ZrRuZnIn (space group F$\bar{4}$3m, no. 216), on the lattice of ZrCoZnIn by PBEsol -> DOS within ~0.2 eV of E$_{F}$ 0.794 states/eV per atom, mean Fermi velocity ⟨v$_{F}$⟩ 3.250 10⁵ m/s, orientationally averaged unscreened plasma frequency 4.175 eV, ρ × λ (directional average) 10.85 10⁻¹⁶ Ω m²
AgAuI$_{2}$ (space group P6$_{3}$/mmc, no. 194) by r2SCAN -> average volume per atom 36.3 Å3/atom
HfPdNi (space group I4mm, no. 107) by optPBE-vdW -> DOS within ~0.2 eV of E$_{F}$ 0.700 states/eV per atom, mean Fermi velocity ⟨v$_{F}$⟩ 3.664 10⁵ m/s
Ti$_{2}$PtS$_{3}$Se$_{3}$ (space group P3m1, no. 156) by r2SCAN+D3(BJ) (remark: doubtful: two programs disagree under rVV10) -> unit-cell parameter c 17.23 Å
Cs$_{2}$MoOBr$_{5}$ (space group I4mm, no. 107) by CHGNet 0.3.0 (machine-learned potential) -> average volume per atom 37.1 Å3/atom
MgAu$_{2}$Se$_{4}$ (space group I4$_{1}$/a, no. 88) by HSE06 -> theoretical lowest direct bandgap 0.850 eV
PGaO$_{2}$S (space group P4mm, no. 99) by r2SCAN+rVV10 -> m$_{e}$* 0.22 m0
CsHg4P2As (space group P4/mmm) by SG4 -> formation energy per atom 0.06 eV per atom